Simulation summary

Compound; Space group; Functional; Width of hyperbolic range [eV]; Mean interband ε2 from 800 to 2500 nm
orthorhombic intermetallic YAg3Al2; No. 63; r2SCAN; 0.00; 38
hexagonal intermetallic AcNi3Cu2; No. 191; r2SCAN; 0.00; 38
hexagonal intermetallic YPd2Ag3; No. 191; r2SCAN; 0.00; 36
tetragonal barium platinum silver silicide (Ba2Pt3AgSi4); No. 115; r2SCAN; 0.00; 36
La2Zn12Al5; R-3m; r2SCAN; 0.00; 61
tetragonal intermetallic ScZrAg2; No. 99; r2SCAN; 0.00; 32
hexagonal titanium(III) phosphide; No. 194; r2SCAN; 0.00; 35
tetragonal intermetallic Mg5Ag4Bi; No. 123; r2SCAN; 0.00; 59